With r2SCAN, we obtain for PtGeSe [P21/c] an electron occupation of the 5d subshell per platinum atom of 8.8, a mean energy of the filled platinum 5d states measured from the Fermi level of -4.17 eV, an electron occupation of the 4s subshell per germanium atom of 1.5, a mean energy of the filled germanium 4s states measured from the Fermi level of -9.01 eV, an electron occupation of the 4p subshell per germanium atom of 2.5 and a mean energy of the filled germanium 4p states measured from the Fermi level of -4.07 eV.